DFT results

Crystal	Space group	Method	Calculated band-gap energy [eV]	measured
MgSn4Se5	C2/m, #12	r2SCAN+rVV10	0.11	-
ZrTe3O8	Ia-3, #206	DFT-r2SCAN	4.27	-
CsY2CuTe2Se2	P3m1, #156	DFT-HSE06	1.18	-
In2Hf3O9	C2	DFT-r2SCAN	3.56	-
HfTi2O6	Pbcn, #60	DFT-HSE06	4.91	-
HgIn15O24	P2/c, #13	DFT-HSE06	1.59	-
KPtGa2	P21/c	DFT-HSE06	0.11	-
Ba3SrAg8Si4S16	P222, #16	DD-RSH-CAM with spin-orbit coupling	2.43	-
LiCr4Tc(CO)20(C2HNF2)3(CN)F2	P1, #1	DFT-HSE06	3.37	-
GdSn2V8SbO28	P-1, #2	DFT-HSE06	3.93	-
AlBO3	C2/c, #15	DFT-HSE06	8.65	-
Li2Ba2AgAsTe2	P3m1	DD-RSH-CAM with spin-orbit coupling	1.20	-
K2BeF4	Pnma, #62	DFT-r2SCAN	8.12	-
Cs7KZr4Ti6Ge6O35Te	P1, #1	DFT-HSE06	3.69	-
Li2ZnSe2	Pmm2, #25	DFT-HSE06	2.73	-
KCuPtS3	P-31m, #162	DFT-HSE06	1.57	-
MoO3	P63/m, #176	DFT-r2SCAN	3.19	MoO3 (Pnma): band gap = 2.9 eV (direct)
CuVS3	Pnma, #62	DFT-HSE06	0.74	-
Mg2In4SeS7	Cm, #8	DFT-HSE06	1.76	-
Be2Si2C3	P42/nmc, #137	DFT-HSE06	1.59	-
K2HgSiO4	I-4, #82	DFT-HSE06	3.26	-
Ba2PdPb	P21/m, #11	DFT-PBEsol	0.00	-
MgAl6As4Se4	I-42m	DFT-HSE06	2.53	-
LiNiBi	Pnma, #62	r2SCAN+rVV10	0.00	-